Calculated properties

indium nitride, Fe-for-In substitution by r2SCAN meta-GGA => iron Bader net charge at a total defect charge of +3 1.54 e, iron Bader net charge at a total defect charge of +2 1.55 e, iron Bader net charge at a total defect charge of +1 1.55 e, iron Bader net charge at a total defect charge of 0 1.54 e
B3 aluminum phosphide, Fe-for-Al substitution by r2SCAN meta-GGA => iron Bader net charge at a total defect charge of 0 0.96 e, iron Bader net charge at a total defect charge of -1 0.82 e
germanium, interstitial Fe by r2SCAN meta-GGA => iron Bader net charge at a total defect charge of +1 0.49 e, iron Bader net charge at a total defect charge of 0 0.33 e
InAl₇N₈ (Cm, no. 8), Fe-for-In substitution, ordered alloy by r2SCAN meta-GGA (remark: this charge state isn't settled) => iron Bader net charge at a total defect charge of +2 1.56 e
indium antimonide, Fe-for-In substitution by r2SCAN+rVV10 => iron Bader net charge at a total defect charge of 0 0.59 e
boron nitride (F4̄3m, no. 216), interstitial Fe by r2SCAN meta-GGA => iron Bader net charge at a total defect charge of +2 0.74 e, iron Bader net charge at a total defect charge of +1 0.52 e, iron Bader net charge at a total defect charge of 0 0.41 e, iron Bader net charge at a total defect charge of -1 0.28 e
gallium arsenide, Fe-for-Ga substitution by r2SCAN meta-GGA => iron Bader net charge at a total defect charge of 0 0.85 e, iron Bader net charge at a total defect charge of -1 0.73 e
FeCl₂ (101̄4), top Fe atom (originally bonded to 5 Cl) carrying 1 CO, 1.50 nm² supercell by r2SCAN+rVV10 (remark: another spin state is close in energy) => Bader charge q of the iron atom 1.34 e, total Bader charge on the ligands -0.06 e, outward shift of the Fe atom 0.33 Å, shortest iron–surface bond length 2.34 Å, number of bonds still linking the Fe atom to the surface 5
zinc-blende GeSi (F4̄3m, no. 216), Fe-for-Ge substitution by r2SCAN meta-GGA => iron Bader net charge at a total defect charge of 0 -0.30 e, iron Bader net charge at a total defect charge of -1 -0.28 e, iron Bader net charge at a total defect charge of -2 -0.22 e
3C-silicon carbide, Fe-for-Si substitution by r2SCAN meta-GGA => iron Bader net charge at a total defect charge of +2 1.12 e, iron Bader net charge at a total defect charge of -1 1.20 e
zinc-blende boron phosphide, Fe-for-B substitution by r2SCAN meta-GGA => iron Bader net charge at a total defect charge of +1 0.32 e, iron Bader net charge at a total defect charge of 0 0.30 e
boron carbide (Cm, no. 8), interstitial Fe by r2SCAN meta-GGA => iron Bader net charge at a total defect charge of +1 0.64 e, iron Bader net charge at a total defect charge of 0 0.40 e, iron Bader net charge at a total defect charge of -1 0.29 e, iron Bader net charge at a total defect charge of -2 0.21 e
Fe-for-W substitution in a freestanding 2H-phase WSe₂ monolayer by HSE06 hybrid DFT (remark: such sites, shapes and spins missed their lab check) => Bader charge of the Fe atom in charge state -2 1.07 e
α-Al2O3 (R-3c), Fe on Al's site by r2SCAN meta-GGA => iron Bader net charge at a total defect charge of +2 1.98 e, iron Bader net charge at a total defect charge of +1 1.83 e, iron Bader net charge at a total defect charge of 0 1.87 e, iron Bader net charge at a total defect charge of -1 1.41 e, iron Bader net charge at a total defect charge of -2 0.81 e
Fe adatom on free-standing monolayer black phosphorus by HSE06 hybrid DFT (remark: the same atoms are lower as another defect; such sites, shapes and spins missed their lab check) => Bader charge of the Fe atom in charge state 0 0.86 e, total spin magnetization for charge state -1 3 Bohr magnetons, nearest-neighbour Fe–P distance in charge state -1 2.33 Å, Bader charge of the Fe atom in charge state -1 0.61 e